Formula & Space group & Functional & Computed least direct gap [eV] \\
\hline
Na$_{3}$ScCl$_{6}$ & No. 1 & HSE06 hybrid DFT & 4.97 \\
CuZnPS4 & I-4 & HSE06 hybrid DFT & 3.36 \\